optB88-vdW//rev-vdW-DF2 run on the reaction cyclo[BBB]* → BBB* on Mo(321) (remark: the same calculation in rev-vdW-DF2 missed its lab check) finished: activation energy (Ea) relative to the adsorbed reactant state = 0.20 eV
r²SCAN+rVV10//rev-vdW-DF2 run on the reaction cyclo[C(CCH2)CHCH(O)CHCH]* → cyclo[C(CCH)CHCH(O)CHCH]* + H* on Ru(10-11) (remark: the same calculation in rev-vdW-DF2 missed its lab check) finished: activation energy (Ea) relative to the adsorbed reactant state = 0.44 eV
optB88-vdW//rev-vdW-DF2 run on elementary step CCHCHCC* + * → CCHCHC* + C* on Rh(211) (remark: the same calculation in rev-vdW-DF2 missed its lab check) finished: activation energy (Ea) relative to the adsorbed reactant state = 1.40 eV
optB88-vdW//rev-vdW-DF2 run on CH₂CH(CH₂)O(ads) → CH₂CH(CH)O(ads) + H(ads) on the Ir(211) surface (remark: the same calculation in rev-vdW-DF2 missed its lab check) finished: activation energy (Ea) relative to the adsorbed reactant state = 0.95 eV